Computed values

mBJ run on InSb2Se4Cl in C2/m finished: computed minimum direct gap minus fundamental gap with the modified Becke–Johnson potential = 0.13 eV
mBJ run on Ba5CoHf5O18Pr in R3 (remark: 4f levels left out) finished: computed minimum direct gap minus fundamental gap with the modified Becke–Johnson potential = 0.03 eV
mBJ run on HgSe3Zn2 in Imm2 finished: computed minimum direct gap minus fundamental gap with the modified Becke–Johnson potential = 0.00 eV
mBJ run on GeRu2Ti in Fm-3m finished: computed minimum direct gap minus fundamental gap with the modified Becke–Johnson potential = 0.26 eV